Computed values

- 2-atom Fe cluster on TiN(111) terminated by a complete F layer at the positions of the next N layer, minimum-energy piled-up or vertical arrangement: r²SCAN+rVV10 (remark: an idealized termination) shortest Fe-Fe distance in the cluster 2.10 Å, shortest distance to a surface F atom 2.24 Å, net Bader charge of the cluster 0.61 e, sum of the Hirshfeld spin moments of the cluster atoms 6.6 μ_B, binding energy of the cluster to the surface, relative to the free cluster in the same frozen geometry (positive if bound) 0.63 eV